| Compound | Symmetry | Functional | Result |
|---|---|---|---|
| RbLiFe$_{2}$Cl$_{8}$ | #12 | r²SCAN+U+rVV10 | largest magnetic moment from the spin density integrated over an atomic sphere 3.90 μB |
| Ca2CoPoO6 | P21/c | r²SCAN+U | largest magnetic moment from the spin density integrated over an atomic sphere 2.59 μB; energy difference E$_{non}$-AM − E$_{AM}$ between the most stable non-altermagnetic and altermagnetic orders -3.9 meV per magnetic atom |
| CrRh$_{6}$Zn | #123 | DFT-r2SCAN | largest magnetic moment from the spin density integrated over an atomic sphere 2.52 μB |
| Y$_{5}$CoTe$_{4}$ | #87 | r²SCAN+rVV10 | largest magnetic moment from the spin density integrated over an atomic sphere 0.98 μB |
| Mn5Pd6Sb | P2/m | DFT-r2SCAN | largest magnetic moment from the spin density integrated over an atomic sphere 4.16 μB |
| SrCu(SO$_{4}$)$_{2}$ | #2 | r²SCAN+U | largest magnetic moment from the spin density integrated over an atomic sphere 0.78 μB |
| MoMn$_{2}$P | #63 | DFT-r2SCAN | largest magnetic moment from the spin density integrated over an atomic sphere 2.72 μB; energy difference E$_{non}$-AM − E$_{AM}$ between the most stable non-altermagnetic and altermagnetic orders -45 meV per magnetic atom |
| Hf3VIn2C2 | P3m1 | DFT-r2SCAN | largest magnetic moment from the spin density integrated over an atomic sphere 0.92 μB |
| Na$_{3}$Cu$_{2}$SbO$_{6}$ | #12 | r²SCAN+U | largest magnetic moment from the spin density integrated over an atomic sphere 0.69 μB |
| Cs$_{2}$HgPuBr$_{6}$ | #59 | r²SCAN+U | largest magnetic moment from the spin density integrated over an atomic sphere 4.11 μB |
| Cm$_{6}$WO$_{12}$ | #148 | DFT-r2SCAN | largest magnetic moment from the spin density integrated over an atomic sphere 6.29 μB |
| Pb$_{2}$MnCl$_{6}$ | #136 | r²SCAN+U+rVV10 | largest magnetic moment from the spin density integrated over an atomic sphere 4.50 μB; energy difference E$_{non}$-AM − E$_{AM}$ between the most stable non-altermagnetic and altermagnetic orders -0.6 meV per magnetic atom |
| Ti$_{5}$Pt$_{4}$Zn | #123 | DFT-r2SCAN | largest magnetic moment from the spin density integrated over an atomic sphere 0.72 μB |
| CaCuMg$_{14}$O$_{16}$ | #47 | r²SCAN+U | largest magnetic moment from the spin density integrated over an atomic sphere 0.70 μB |
| V$_{4}$MnSi$_{3}$ | #140 | DFT-r2SCAN | largest magnetic moment from the spin density integrated over an atomic sphere 2.45 μB |
| MgCdMnTe3 | P3m1 | r²SCAN+rVV10 | largest magnetic moment from the spin density integrated over an atomic sphere 4.39 μB |